crystal	symmetry	system	theory	result
Heusler FeCo2In	Fm-3m	-	PBEsol+DMFT	largest lasting moment of a d shell in the paramagnet 2.678 μB; largest instantaneous moment of a d shell 2.853 μB
NbW3S7Te	P3m1	-	PBEsol+DMFT	largest lasting moment of a d shell in the paramagnet 0.211 μB; largest instantaneous moment of a d shell 1.689 μB; mass enhancement of the quasiparticles 1.126
magnesium zinc cobalt sulfide (MgZnCo4S8)	F-43m	(111)-plane biaxial strain: -3%	PBEsol+DMFT	largest lasting moment of a d shell in the paramagnet 0.000 μB; largest instantaneous moment of a d shell 1.263 μB
VNi	P4/mmm	-0.5% uniaxial strain along [001]	PBEsol+DMFT	largest lasting moment of a d shell in the paramagnet 0.242 μB; largest instantaneous moment of a d shell 1.909 μB; mass enhancement of the quasiparticles 1.393
CaCo5	P6/mmm	-	PBEsol+DMFT	largest lasting moment of a d shell in the paramagnet 1.077 μB; largest instantaneous moment of a d shell 1.655 μB; mass enhancement of the quasiparticles 3.105
Ta7Mo	I4/mmm	-	PBEsol+DMFT	largest lasting moment of a d shell in the paramagnet 0.087 μB; largest instantaneous moment of a d shell 1.740 μB; mass enhancement of the quasiparticles 1.012
MoRuIrO6	P3m1	-	PBEsol+DMFT	largest lasting moment of a d shell in the paramagnet 1.825 μB; largest instantaneous moment of a d shell 2.166 μB
TaMoCo4Al2	P4/mmm	+0.75% biaxial strain in the (001) plane	PBEsol+DMFT	largest lasting moment of a d shell in the paramagnet 0.576 μB; largest instantaneous moment of a d shell 1.765 μB; mass enhancement of the quasiparticles 1.963
GdMnSi	P4/nmm	-	PBEsol+DMFT	largest lasting moment of a d shell in the paramagnet 1.933 μB; largest instantaneous moment of a d shell 2.620 μB
Ti3C2O	C2/m	-	PBEsol+DMFT	largest lasting moment of a d shell in the paramagnet 0.071 μB; largest instantaneous moment of a d shell 1.488 μB; mass enhancement of the quasiparticles 1.137
hafnium zirconium titanium sulfide (Hf2Zr2TiS10)	R3m	-	PBEsol+DMFT	largest lasting moment of a d shell in the paramagnet 0.148 μB; largest instantaneous moment of a d shell 1.421 μB; mass enhancement of the quasiparticles 1.090
tantalum niobium tungsten telluride (TaNb2WTe8)	Imm2	-	PBEsol+DMFT	largest lasting moment of a d shell in the paramagnet 0.309 μB; largest instantaneous moment of a d shell 1.768 μB; mass enhancement of the quasiparticles 1.127